theta-Al$_{2}$O$_{3}$ (space group C2/m), hafnium dopant on an aluminum site next to a hafnium dopant on an aluminum site, charge +1, spin 1/2, on the Al site with 6 O at a mean 1.93 Å and the Al site with 6 O at a mean 1.93 Å, about Cs symmetry, nucleus: O with 1 Al at 1.74 Å and 2 Hf at 2.07 Å, 2.07 Å from the atom with the most spin by r²SCAN on HSE06 geometries => ¹⁷O quadrupolar coupling constant C$_{Q}$ -1.45 MHz, net spin within the atom's Voronoi cell 0.086 electrons